Crystal, Case, Method, Remark, Result
gaseous Ta(SH)3, name: tris(sulfanyl)tantalum, binary-encounter-Bethe (BEB) theory on G0W0 levels//ωB97X-D3(BJ), not checked against measurements; a ground state's spin is unsure, maximum total electron ionization cross section σ_max 18.4 Å²; electron kinetic energy at the ionisation cross-section peak (E_peak) 60 eV
gaseous SnHI2, name: hydridodiiodotin, binary-encounter-Bethe (BEB) theory on Hartree-Fock orbitals with an ωB97M-V threshold, this method missed its lab check, maximum total electron ionization cross section σ_max 15.0 Å²
gaseous SiMe(NMe2)3, name: tris(dimethylamino)(methyl)silane, binary-encounter-Bethe (BEB) theory on G0W0 levels//ωB97X-D3(BJ), this method missed its lab check, maximum total electron ionization cross section σ_max 32.7 Å²
gaseous BiPh3, name: triphenylbismuth, binary-encounter-Bethe (BEB) theory on Hartree-Fock orbitals with an ωB97M-V threshold, this method missed its lab check, maximum total electron ionization cross section σ_max 42.4 Å²
gaseous AlCl(NHMe), name: chloro(methylamido)aluminium, binary-encounter-Bethe (BEB) theory on Hartree-Fock orbitals with an ωB97M-V threshold, this method missed its lab check, maximum total electron ionization cross section σ_max 11.3 Å²
gaseous WCl5(OtBu), name: (tert-butoxo)pentachlorotungsten, binary-encounter-Bethe (BEB) theory on Hartree-Fock orbitals with an ωB97M-V threshold, not checked against measurements, maximum total electron ionization cross section σ_max 30.2 Å²; electron kinetic energy at the ionisation cross-section peak (E_peak) 76 eV
gaseous AlH2(SiH3), name: dihydrido(silyl)aluminium, binary-encounter-Bethe (BEB) theory on Hartree-Fock orbitals with an ωB97M-V threshold, this method missed its lab check, maximum total electron ionization cross section σ_max 8.79 Å²
gaseous Zr(OMe)3(OSiMe3), name: trimethoxo(trimethylsiloxo)zirconium, binary-encounter-Bethe (BEB) theory on Hartree-Fock orbitals with an ωB97M-V threshold, not checked against measurements, maximum total electron ionization cross section σ_max 29.7 Å²; electron kinetic energy at the ionisation cross-section peak (E_peak) 81 eV
gaseous HfF4, name: hafnium tetrafluoride, binary-encounter-Bethe (BEB) theory on G0W0 levels//ωB97X-D3(BJ), not checked against measurements, maximum total electron ionization cross section σ_max 8.18 Å²; electron kinetic energy at the ionisation cross-section peak (E_peak) 116 eV
gaseous CoCl2(OH2), name: aquadichlorocobalt, binary-encounter-Bethe (BEB) theory on G0W0 levels//ωB97X-D3(BJ), not checked against measurements, maximum total electron ionization cross section σ_max 12.4 Å²; electron kinetic energy at the ionisation cross-section peak (E_peak) 83 eV
gaseous Ga(MeCp)Me, name: methyl(methylcyclopentadienyl)gallium, binary-encounter-Bethe (BEB) theory on G0W0 levels//ωB97X-D3(BJ), this method missed its lab check, maximum total electron ionization cross section σ_max 22.2 Å²
gaseous GeCl3I, name: trichloroiodogermane, binary-encounter-Bethe (BEB) theory on G0W0 levels//ωB97X-D3(BJ), this method missed its lab check, maximum total electron ionization cross section σ_max 18.1 Å²
gaseous HfFCl, name: chlorofluorohafnium, binary-encounter-Bethe (BEB) theory on G0W0 levels//ωB97X-D3(BJ), not checked against measurements, maximum total electron ionization cross section σ_max 9.55 Å²; electron kinetic energy at the ionisation cross-section peak (E_peak) 69 eV
gaseous BiPh, name: phenylbismuth, binary-encounter-Bethe (BEB) theory on G0W0 levels//ωB97X-D3(BJ), this method missed its lab check, maximum total electron ionization cross section σ_max 19.5 Å²
gaseous AsO2F, name: fluorodioxoarsenic, binary-encounter-Bethe (BEB) theory on G0W0 levels//ωB97X-D3(BJ), this method missed its lab check, maximum total electron ionization cross section σ_max 6.94 Å²
gaseous SiH2(OSiH3), name: dihydrido(siloxo)silicon, binary-encounter-Bethe (BEB) theory on Hartree-Fock orbitals with an ωB97M-V threshold, this method missed its lab check, maximum total electron ionization cross section σ_max 9.11 Å²